Calculated properties

rhombohedral MnF₆ (space group R3̄, rhombohedral) was studied in HSE12, where its calculated energy gap equals 1.85 eV.

Within MN12-SX, trigonal Mo₂NbS₃Se₃ (space group P3m1, trigonal) is found to have a calculated energy gap of 0.00 eV.

orthorhombic Pd₃Pt₃Y₂ (space group Pmmm, orthorhombic) was studied in hybrid DFT (HSE06), where its calculated energy gap equals 0.00 eV.

Within hybrid DFT (HSE06), tetragonal SnIn₄Ca₅ (space group P4/mmm, tetragonal) is found to have a calculated energy gap of 0.00 eV.

Within HSE06+D3(BJ), monoclinic SnV₂HfS₈ (space group P2/m, monoclinic) (spin polarisation off) is found to have a calculated energy gap of 0.00 eV.

Within GFN1-xTB (tight binding), rhombohedral AlB₃As₄ (space group R3m, rhombohedral) (under uniaxial strain of +3% in the [11̄00] direction) is found to have a calculated energy gap of 0.00 eV.

Within N12, orthorhombic NiPtCo₂Ru₄ (space group Amm2, orthorhombic) is found to have a calculated energy gap of 0.00 eV.

triclinic Au₂SrBa₃O (space group P1, triclinic) was studied in DFT (r2SCAN), where its calculated energy gap equals 0.00 eV.

Cr3Au5 (space group Cmmm) (at 4 GPa) was studied in HISS (remark: not the ground state), where its calculated energy gap equals 0.00 eV.

Within DFT (r2SCAN), hexagonal Bi₂In (space group P6/mmm, hexagonal) (under uniaxial strain of +1.6% in the [11̄00] direction) is found to have a calculated energy gap of 0.00 eV.

When unstrained NbTe2 (C2/m) is measured, the band gap is 0 eV (a metal, no gap). Within DFT-PBEsol, distorted 1T-niobium(IV) telluride (biaxial ε∥ = +1.5%, (010) plane) is found to have a calculated energy gap of 0.00 eV.

Within evGW0@r2SCAN, monoclinic Cd₄GeSiO₈ (space group P2/m, monoclinic) is found to have a calculated energy gap of 2.28 eV.

Sr4ZnCdSi4O2S12 (space group P-4) was studied in DFT (r2SCAN), where its calculated energy gap equals 3.72 eV.

Within DFT (LDA), hexagonal carbon diselenide (space group P6₃/mmc, hexagonal) (remark: doubtful: it relaxed to a cell whose proportions differ from the given one's by over 8%) is found to have a calculated energy gap of 0.00 eV.

Within RS-DDH, CoCu3C6N6 (space group P-31m) is found to have a calculated energy gap of 4.92 eV.

rhombohedral CuPdO₂ (space group R3̄m, rhombohedral) was studied in PBEsol+DMFT, where its calculated energy gap equals 0.00 eV.

monoclinic Mo₂WS₂Se₄ (space group Cm, monoclinic) (biaxial ε∥ = -2.4%, (001) plane) was studied in rev-vdW-DF2, where its calculated energy gap equals 0.85 eV.

Within DFT (r2SCAN), monoclinic TaCsN₂O₈ (space group C2/m, monoclinic) is found to have a calculated energy gap of 2.10 eV.

Within DFT-PBEsol, MgCd3SeSTe2 (space group Cm) is found to have a calculated energy gap of 0.81 eV.

Within DFT-PBEsol, trigonal Zn₂CdSeTe₂ (space group P3m1, trigonal) (remark: doubtful: the gap is so narrow that the bands may be crossed or inverted) is found to have a calculated energy gap of 0.14 eV.

Within hybrid DFT (HSE06), tetragonal Cd₅SSe₄ (space group I4/m, tetragonal) (remark: doubtful) is found to have a calculated energy gap of 0.52 eV.

As measured, unstrained TiO2 (brookite, Pbca) has a band gap of 3.2 eV (direct). Within hybrid DFT (HSE06), brookite (titanium(IV) oxide) (under +3.38% shear between [001] and [010]) is found to have a calculated energy gap of 3.84 eV.

Within PBEsol+DMFT, CrO (space group P42/mmc) (remark: not the ground state) is found to have a calculated energy gap of 1.26 eV.

Hf6NiGa2 (space group P-62m) (-1.5% uniaxial strain along [0001], other dimensions held) was studied in PBEsol+DMFT, where its calculated energy gap equals 0.00 eV.